First-principles data

When orthorhombic AgP2O6 [Cmcm, no. 63] is calculated with r2SCAN and HSE06, the optical dielectric constant is 3.72, the ε_ion is 4.30, the index of refraction (n) is 1.93, the Δn is 0.465, the electronic zero-frequency reflectivity R(0) is 0.100 and the αe is 12.9 Å³ per formula unit.

We ran r2SCAN + SOC on free carriers (electrons) in tetragonal Sr4Al6MoO16 [I-4m2, no. 119] (remark: The electrons are so heavy that they may hop rather than move in bands, which the calculation assumes) and found that its absolute Seebeck coefficient S(T = 300 K) at doping level N = 1e+18 cm⁻³ is -693 uV/K, its absolute Seebeck coefficient S(T = 300 K) at doping level N = 1e+19 cm⁻³ is -495 uV/K, its absolute Seebeck coefficient S(T = 300 K) at doping level N = 1e+20 cm⁻³ is -298 uV/K and its absolute Seebeck coefficient S(T = 300 K) at doping level N = 1e+21 cm⁻³ is -101 uV/K.

When In2SbAs [P-4m2] (at 600 K) is calculated with r2SCAN+rVV10, the lattice thermal conductivity along the a axis is 5.3 W/mK, the lattice thermal conductivity along the b axis is 5.3 W/mK and the lattice thermal conductivity κl in the c direction is 4.7 W/mK.

We ran r2SCAN+rVV10 on Nd2TeS2 [P-3m1] and found that its specific heat at constant volume at 298 K is 0.245 J/(g K).

We ran r2SCAN+rVV10 on tetragonal MgHg2CdS4 [I-42m, no. 121] and found that its lattice vibrational free energy at 50 K is 32 meV per atom, its lattice vibrational free energy at 100 K is 25 meV per atom, its lattice vibrational free energy at 200 K is 2 meV per atom, its lattice vibrational free energy at 298 K is -32 meV per atom, its lattice vibrational free energy at 600 K is -179 meV per atom and its lattice vibrational free energy at 1000 K is -432 meV per atom.

When monoclinic AgScS2 [C2/m, no. 12] is calculated with DFT (r2SCAN), the lattice vibrational free energy at 50 K is 34 meV per atom, the lattice vibrational free energy at 100 K is 29 meV per atom, the lattice vibrational free energy at 200 K is 8 meV per atom, the lattice vibrational free energy at 298 K is -23 meV per atom, the lattice vibrational free energy at 600 K is -159 meV per atom and the lattice vibrational free energy at 1000 K is -399 meV per atom.

We ran DFT (r2SCAN) on orthorhombic Nb14S5 [Pnma, no. 62] and found that its Nb-projected ⟨ωph⟩ is 176 cm-1 and its S-projected ⟨ωph⟩ is 312 cm-1.

When tetragonal YScV2O8 [I-4m2, no. 119] is calculated with DFT (r2SCAN), the frequency of the most intense IR-active phonon is 784 cm-1, the maximum IR mode intensity is 5675 km/mol, the combined IR intensity of all vibrational modes is 13185 km/mol and the highest polar longitudinal optical phonon frequency is 976 cm-1.

We ran r2SCAN + SOC on orthorhombic LuTe3 (lutetium tritelluride) [Cmcm, no. 63] (remark: The undoped crystal's own electrons and holes change the coefficient by 10 μV/K or more up to 10²⁰ per cm³ at 300 K, up to 10²¹ at 600 K and up to 10²¹ at 900 K, and the second set's often at heavier doping and lower temperature too. Those values, of which some even have their sign reversed, hang on the overlap, and on giving electrons and holes the same relaxation time. r2SCAN can close a real gap) and found that its 300 K conductivity-to-relaxation-time ratio (undoped) is 710 ×10¹⁸ per Ω m s, its 600 K conductivity-to-relaxation-time ratio (undoped) is 720 ×10¹⁸ per Ω m s and its 900 K conductivity-to-relaxation-time ratio (undoped) is 720 ×10¹⁸ per Ω m s.

We ran DFT (r2SCAN) on triclinic Bi4Ta2O11 [P-1, no. 2] and found that its optical dielectric constant is 5.67, its ε_ion is 60.9, its index of refraction (n) is 2.38, its Δn is 0.084, its electronic zero-frequency reflectivity R(0) is 0.167 and its αe is 36.0 Å³ per formula unit.

We ran DFT (r2SCAN) on orthorhombic Ni2GeSi [Pmn21, no. 31] and found that its phonon energy at which the cumulative resistivity at 77 K reaches 50% of its total is 15 meV.

We ran r2SCAN+rVV10 on tetragonal Ga4SnSb2Se [I-42m, no. 121] (for T = 600 K) and found that its median mean free path Λ of thermal energy carriers is 67 nm, its median phonon group velocity (heat-carrying modes) is 2.1 km/s and its median τph (heat carriers) is 33 ps.